Compound & Symmetry & Case & Functional & Magnetic moment per atom [μB per atom] \\
\hline
FePdNi4 & C2/m, #12 & (100) slab, t_film = 11.3 Å & HSE06 & 1.17 \\